| Compound | Symmetry | Case | Theory | Result |
|---|---|---|---|---|
| trigonal Y4B | P-31m, #162 | - | r2SCAN | volume 27.6 A^3/atom |
| (121)-oriented orthorhombic YCrRu surface | Imma, #74 | - | r2SCAN | work function φ 3.56 eV |
| orthorhombic Cu2PSe4F | C222_1, #20 | - | r2SCAN+rVV10 | calculated energy gap 0.00 eV |
| VMo | Pm-3m | - | r2SCAN | density 8.54 g/cc; energy relative to the most stable decomposition products -1 meV per atom; atomization energy per atom 5.28 eV atom⁻¹; total DOS at the Fermi energy 0.61 per eV per atom |
| CrTi2O6 | P42/mnm | bands: r2scan, kelvin: 600 | r2SCAN+DMFT on the frontier bands at 600 K | instantaneous local moment √⟨m_z²⟩ from DMFT for the frontier bands 2 μB |
| tetragonal NaFeI4 | I-4, #82 | - | r2SCAN+U+rVV10 | volume 42.5 A^3/atom |
| orthorhombic Mo2Mn4Zn3Al2B2 | Cmmm, #65 | - | r2SCAN | volume 13.0 A^3/atom |
| TiPd2Zn | Fm-3m | (211) surface | PBEsol | surface energy σ 1.85 J/m2 |